Calculated properties

compound	system	theory	remark	NQCC C_Q for ¹⁷O [MHz]
amorphous form of InGaZnO4	O atom (bonded to 2 In and 1 Ga; 3.97 Å from the defect) at interstitial H (charge -1; as H on metal; nearest metals Zn at 1.7 Å, In at 1.9 Å, Zn at 2.7 Å, In at 2.9 Å and Ga at 3.3 Å)	HSE06 on r2SCAN geometries	such values missed their lab check; a learned potential made the glass; usually not the lowest form at this charge; includes a lasting rearrangement of the glass	5.47
In-Ga-Zn oxide (amorphous, 1:3:6 metal atomic ratio)	O atom (bonded to 1 Ga and 3 Zn; 2.85 Å from the defect) at an O vacancy (charge 0; the missing O was bonded to 2 Ga and 2 Zn; nearest metals Ga at 1.4 Å, Ga at 1.6 Å, Zn at 2.1 Å, Zn at 2.5 Å and Zn at 3.3 Å)	HSE06 on r2SCAN geometries	such values missed their lab check; a learned potential made the glass	-1.70
amorphous In-Ga mixed oxide with a molar In-to-Ga ratio of 3:1	O atom (bonded to 3 In and 1 Ga; 2.77 Å from the defect) at an O vacancy holding one H (charge -1; as H on metal; the missing O was bonded to 1 In and 2 Ga; nearest metals Ga at 1.7 Å, Ga at 1.9 Å, In at 2.0 Å, In at 3.2 Å and Ga at 3.2 Å)	HSE06 on r2SCAN geometries	such values missed their lab check; a learned potential made the glass; it may ionize in a larger cell; metals trap two of the electrons, and in HSE06 such forms are almost never as stable as charge +1	-2.87
In-Ga-Zn oxide (amorphous, 1:2:1 metal atomic ratio)	O atom (bonded to 1 In and 2 Ga at 1.84 to 2.18 Å), quenched structure 2, no defects	r2SCAN with semicore states	such values missed their lab check; a learned potential made the glass	4.93
In-Ga-Zn oxide (amorphous, 4:2:3 metal atomic ratio)	O atom (bonded to 3 In and 1 Zn; 3.85 Å from the defect) at interstitial H (charge +1; as a hydroxyl; nearest metals Zn at 2.3 Å, In at 2.6 Å, In at 2.6 Å, Zn at 2.6 Å and In at 3.0 Å)	HSE06 on r2SCAN geometries	such values missed their lab check; a learned potential made the glass; the structure isn't a minimum in HSE06; includes a lasting rearrangement of the glass	-2.19
amorphous form of Ga2O3	O atom (bonded to 3 Ga; 3.80 Å from the defect) at an O vacancy (charge +2; the missing O was bonded to 3 Ga; nearest metals Ga at 2.4 Å, Ga at 2.4 Å, Ga at 3.0 Å, Ga at 3.2 Å and Ga at 3.5 Å)	HSE06 on r2SCAN geometries	such values missed their lab check; a learned potential made the glass; includes a lasting rearrangement of the glass	5.73
amorphous In-Ga-Zn oxide (In:Ga:Zn = 2:1:1)	O atom (bonded to 2 In, 1 Ga and 1 Zn at 1.84 to 2.47 Å), defect-free, quenched sample 1	HSE06 on r2SCAN geometries	such values missed their lab check; a learned potential made the glass	4.05
amorphous In-Zn mixed oxide with a molar In-to-Zn ratio of 1:1	O atom (bonded to 2 In and 2 Zn; 3.83 Å from the defect) at interstitial H (charge -1; as H on metal; nearest metals Zn at 1.7 Å, In at 1.8 Å, In at 3.1 Å, Zn at 3.1 Å and In at 3.3 Å)	LAK on r2SCAN geometries	such values missed their lab check; a learned potential made the glass; usually not the lowest form at this charge; includes a lasting rearrangement of the glass	2.47